Simulation summary

PBEsol on HSE06 geometries gives Sc on Hf's site next to interstitial Cu in monoclinic HfO2 [P21/c] (charge -1, spin 1/2, about C1 symmetry, nucleus: Cu with 3 O at 1.94 to 2.27 Å, 1 Sc at 2.58 Å and 3 Hf at 2.58 to 2.75 Å, part of the defect and with the most spin) (remark: not checked against measurements; this charge is never the stable one) an e²Qq/h for ⁶³Cu of -35.8 MHz.